DFT results

At the r2SCAN+rVV10 level, the reaction HfCp(NMe2)3 → Hf(C5H5)(NMe2)2* + NMe2* (HfCp(NMe2)3 = (cyclopentadienyl)tris(dimethylamido)hafnium) at a full inhibitor layer of methanesulfonic acid (bound by MeSO3H → CH3SO3* + ½ H2; 5.7 per nm²) on Ru (0001), bare (1.57 nm² supercell) (remark: not checked against measurements; a structure isn't fully relaxed; an inhibitor lifts off the surface, over an unknown barrier; from a constrained structure, not a true saddle; includes a rearrangement of the surface; the inhibitors move aside, over an unknown barrier) shows a transition-state level, with the zero of energy at the separated reactants of 4.00 eV, a surface reaction barrier starting from the adsorbed state of 4.76 eV and a transition-state destabilization by the inhibitor (positive if raised), inhibited minus uninhibited surface at their respective best sites of 6.48 eV.

At the PBEsol on rescaled r2SCAN geometries level, B trapped at a vacancy of Ti in TiN (space group Fm-3m) (B next to 3 N) (remark: not checked against measurements) shows an interstitial B–vacancy binding energy without zero-point correction (positive = attractive) of 3.90 eV and an energy released when the vacancy captures an interstitial B atom (positive if exothermic, with r²SCAN zero-point correction) of 3.88 eV.

At the optB88-vdW//rev-vdW-DF2 level, AlCl2(ads) on Al-terminated CuAl2(001), θ phase (remark: the same calculation in rev-vdW-DF2 missed its lab check) shows an energy of formation from Al(s), HCl(g) and H2(g) of -3.46 eV.

According to r2SCAN ΔSCF on r2SCAN+rVV10 geometries, a C atom (bonded to H, N and C, and to W of the surface; one of 2 alike) of intact adsorbed 1,3-dimethylimidazol-2-ylidene on bare W(110) (coverage 0.88 per nm²) (remark: not checked against measurements) has a core-level C 1s binding-energy shift (relative to C bonded to H, C and N in gaseous IMe, after adding the adsorbate-free surface's work function) of -0.75 eV, an initial-state part of the C 1s shift (relative to C bonded to H, C and N in gaseous IMe, after adding the adsorbate-free surface's work function) of 2.25 eV and a final-state (screening) part of the C 1s shift (relative to C bonded to H, C and N in gaseous IMe, after adding the adsorbate-free surface's work function) of -3.00 eV.

At the r2SCAN level, substitutional Cu on the Hf site in ordered Hf0.5Zr0.5O2 (space group Pc) (spin-polarized, total moment 1 μB at charge state -2 and 0 μB at charge state -3) (remark: one vibration describes it poorly; such values missed their lab check) shows a Huang–Rhys factor in charge state -2, starting from the geometry of charge state -3 of 53, a ħΩ (charge -2, -2/-3 configuration coordinate) of 23 meV, a Huang–Rhys factor in charge state -3, starting from the geometry of charge state -2 of 40 and a ħΩ (charge -3, -2/-3 configuration coordinate) of 17 meV.

At the ωB97M-V//ωB97X-D3(BJ) level, the H⁻ + BH2(AsH3)⁺ ion-pair channel of gas-phase BH3(AsH3) under electron impact (remark: not checked against measurements) shows a minimum energy thermochemically required for the reaction at 0 K of 9.78 eV.

According to HSE06, ZrNi2Al5 (space group I4/mmm) (remark: not checked against measurements) has a Fermi surface area (both spin channels included) of 18.4 Å⁻², a mean Fermi velocity vF of 7.49 ×10⁵ m/s and a DOS at EF of 0.237 states/(eV atom).

At the r2SCAN ΔSCF on HSE06 geometries level, a Si atom (bonded to 4 N at 1.71 to 2.03 Å; 2.7 Å from the defect's centre; 2.1 Å into the amorphous Si3N4 from the interface) at an O vacancy (charge +2; 0.4 Å into the amorphous Si3N4 from the interface) in a stack of SiO2 with an underlying Si3N4 layer (remark: atoms' shifts narrowly missed their lab check; one small model of the interface; the frozen core made Si's shifts 12% too large in test molecules) shows a Si 2p binding energy shift with respect to the same atom without the defect of 1.21 eV.

At the r2SCAN+rVV10 level, the etch step (*Ge)(*GeH)(*Si)SiF + HF(g) + H2O(g) → (*Ge)(*Si)SiF2 + *GeH2 + H2O(g) (HF breaking the Si-Ge dimer bond, with H2O as the proton's relay) on Si0.5Ge0.5(100)-(2×1), with one H on each dimer atom (at a site where one Si atom starts bonded to F at 1.61, Si at 2.36, Ge at 2.39, Ge at 2.45 Å, 1.22 nm² cell) (remark: one random arrangement of the alloy; the saddle covers only a later part of the step) shows a zero-point correction to the activation barrier from the adsorbed state of -0.04 eV and a ZPE correction to ETS (referenced to separated reactants) of 0.13 eV.

At the optB88-vdW//rev-vdW-DF2 level, CH2N(a) → CH2(a) + N(a) on the Si-terminated (110) face of Mo3Si (remark: the same calculation in rev-vdW-DF2 missed its lab check) shows a forward activation barrier from the adsorbed reactant of 1.49 eV.

At the B2GP-PLYP-D3(BJ)//ωB97X-D3(BJ) level, the gas-phase dissociative electron attachment e⁻ + GeF(NH2) → GeF + NH2⁻ (remark: not checked against measurements) shows a minimum energy thermochemically required for the reaction at 0 K of 3.23 eV.

According to LAK on r2SCAN geometries, a Zn atom (bonded to 4 O at 1.89 to 2.02 Å) in amorphous phase of In-Ga-Zn-O with 1:3:2 cation stoichiometry (pristine, quenched model 7) (remark: such values missed their lab check; a learned potential made the glass) has a nuclear quadrupole coupling constant C_Q of ⁶⁷Zn of -21.4 MHz.

At the LAK on r2SCAN geometries level, an O atom (bonded to 2 In and 1 Zn; to 1 In, 1 Ga and 2 Zn without the defect; 2.03 Å from the defect) at an O vacancy (charge +2; the missing O was bonded to 2 In, 1 Ga and 1 Zn; nearest metals In at 2.0 Å, Zn at 2.2 Å, Ga at 2.3 Å, In at 2.7 Å and Zn at 3.3 Å) in amorphous phase of In-Ga-Zn-O with 1:3:6 cation stoichiometry (remark: such values missed their lab check; a learned potential made the glass; includes a lasting rearrangement of the glass) shows a C_Q (e²qQ/h) of ¹⁷O of 4.88 MHz.

At the r2SCAN on r2SCAN+rVV10 geometries level, a C atom (bonded to 3 H and Al; one of 2 alike) of intact adsorbed AlMe2(OiPr) on O(2×1)/Mo(110) with threefold-hollow adsorption at θ_O = 0.5 (adsorbed at an areal density of 0.89/nm²) (remark: at best metastable, as a reacted form is lower; the hole is probably overscreened in this small cell) shows a Bader charge of C with the core hole (hole charge included) of -1.35 e and an adsorbate Bader electron gain in the core-hole state (overstates charge transfer) of 0.25.

At the r2SCAN+rVV10 level, polar orthorhombic (Pca21) ZrO2 with uncompensated vacancies on 3.12% of the O sites (stress-free, Zr32O62 cell, uniform polarization reversal with oxygen crossing the cation planes, through Pbcm) (remark: not checked against measurements) shows a polarization reversal barrier of 109.4 meV per formula unit, a relative energy of the reversed state (initial state = 0, dopants not redistributed) of 2.0 meV per formula unit and a c-axis spontaneous polarization, half the polarization change on switching of 64.5 μC/cm².

At the r2SCAN+rVV10 level, the reaction Si-O + HBr → Si-Br + H-O of one molecule with one Si-O bond in OSG (SiCOH) with one methyl group per Si atom (modeled as Si22C22O33H66) (site selected as typical, Si–O distance 1.63 Å, first shell of 3 O and 1 C for the attacked Si and 2 Si for the leaving O, Si–O–Si = 148°) (remark: this method missed its lab check on reaction energies; the glass is a bond-switching model) shows a reaction energy relative to the gas-phase molecule and the pristine glass (negative = exothermic) of 0.45 eV.

According to r2SCAN+rVV10, a vacuum-separated HfO2 (001) slab containing 6 cation planes and constructed from the non-centrosymmetric orthorhombic structure (space group Pca2_1) (polar axis c, 1×2 cell, with 2 × (OH⁻ added on the positive face and H⁺ added on the negative face), doped with 1 Ta for Hf and 1 N for O per 52 Å² cell, dopants in the outermost cation layer at the polarization's negative face) (remark: not checked against measurements; includes a lasting rearrangement of the host; sensitive to the arrangement of H) has a doping-induced change in the vacuum level difference (positive polar surface minus negative polar surface) of -1.50 eV.

At the rev-vdW-DF2 level, an ordered monolayer of the phosphonic acid C12H27O3P (R-PO(OH)2 → RPO3* + H2, R = dodecyl) on bare (111)-oriented copper surface (remark: not checked against measurements; a small difference, which magnifies errors) shows a differential reaction energy per molecule from 3.64 to 4.55 molecules/nm² (negative = favorable) of -3.0 eV.

According to r2SCAN, an O atom (bonded to 1 Ga and 3 Zn; 3.22 Å from the defect) at an O vacancy (charge +2; the missing O was bonded to 1 Ga and 3 Zn; nearest metals Zn at 1.8 Å, Ga at 2.0 Å, Zn at 2.8 Å, Zn at 2.8 Å and In at 3.5 Å) in InGaZnO4 (amorphous, low density, 5.24 g/cm³) (remark: not checked against measurements; a learned potential made the glass; includes a lasting rearrangement of the glass; without the cell's charged background, about 0.2 eV higher per unit of positive charge; with the core hole its sign may differ) has an initial-state ΔBE(O 1s) vs. the O mean in the defect-free film of 0.35 eV and an initial-state chemical shift of the O 1s XPS binding energy from the same atom's defect-free value of 0.34 eV.

At the transition-state theory on r2SCAN+rVV10 level, the ligand transfer F* + SiCl4 → Cl* + SiFCl3, which hands Cl to the added Hf atom (originally bonded to 6 F) on HfF4(100) with one added HfF4 unit (1.52 nm² cell) (remark: this method missed its lab check on barriers) shows a log10 of the rate in s⁻¹ at which a free site reacts over the barrier with the gas at 1 Torr, 150 °C of -1.6, a log10 of the rate in s⁻¹ at which a free site reacts over the barrier with the gas at 1 Torr, 250 °C of -1.3, a log10 of the rate in s⁻¹ at which a free site reacts over the barrier with the gas at 1 Torr, 350 °C of -1.0, a log10 of the rate constant (s⁻¹) from the adsorbed state at 150 °C of 3.3, a log10 of the rate constant (s⁻¹) from the adsorbed state at 250 °C of 4.9 and a log10 of the rate constant (s⁻¹) from the adsorbed state at 350 °C of 5.9.

At the r2SCAN+rVV10 on rev-vdW-DF2 geometries level, an ordered monolayer of the phosphonic acid C2H7O3P (R-PO(OH)2 → RPO3H* + ½ H2, R = ethyl) on bare (0001)-oriented cobalt surface (molecular coverage 3.81 nm⁻², 1 per periodic cell) (remark: not checked against measurements) shows a ΔE_rxn per molecule (vs uncoated surface + gas, negative if favourable) of -1.97 eV and a work function of the bare surface of 5.12 eV.

According to r2SCAN+rVV10, one triplet O2 molecule in hydrogenated amorphous silicon carbide (SiC:H) with 42% H (modelled as Si40C44H60) (at one cell's bottleneck, centred 1.46 Å from the nearest atom of the undisturbed glass, closest contact O to H 2.11 Å) (remark: not checked against measurements; the glass is a bond-switching model; the search can miss sites where the gas takes an electron or reacts; the gas is partly an ion, which semilocal DFT favours; another electronic state may be lower) has an overall permeation barrier along the optimal minimum-energy path (MEP) through the glass, referenced to the isolated gas species of 1.53 eV, an activation energy for diffusion, from the most stable site to the top of the easiest path through the glass of 1.43 eV and a ZPVE contribution to the permeation energy barrier of 0.04 eV.

At the r2SCAN+rVV10//rev-vdW-DF2 level, the reaction (Cp)* → cyclo[CCHCHCHCH]* + H* on Si-terminated C54-TiSi2(111) (remark: the same calculation in rev-vdW-DF2 missed its lab check; the surface itself rearranges) shows a forward activation barrier from the adsorbed reactant of 1.08 eV.

At the ωB97M-V//r2SCAN+rVV10 level, Si(nPr)(OMe)3 adsorbed on amorphous SiO2 with 4.1 Si-CH3 per nm² (associative (non-dissociative) adsorption at 0.69 nm⁻²) (remark: not checked against measurements; one small patch, and a learned potential made the glass) shows an adsorption energy (negative if bound) of -0.80 eV.